Calculated properties

the gas-phase dissociative ionization e⁻ + ZnMe2(thf) → ZnMe2⁺ + THF + 2 e⁻ (thf: tetrahydrofuran) was studied in r²SCAN-D4//ωB97X-D3(BJ) (remark: not checked against measurements), where its 0 K thermochemical limit for the reaction equals 9.02 eV.